Calculated properties

H2 adsorbed on a full inhibitor layer of hexafluoroacetylacetone (enol) (bound by Hhfac → C5HO2F6* + ½ H2; 2.8 per nm²) on bare TiN(100) (1.78 nm² cell) was studied in r2SCAN+rVV10, where its shortest adsorbate–surface H–Ti distance (H of the adsorbate, Ti of the surface) equals 2.10 angstrom and its net Bader charge of the adsorbed molecule equals 0.02 e.